Simulation summary

PBE+D3 gives GeSe8Sn3 (P2/m, #10) an average volume per atom of 26 Å³ per atom.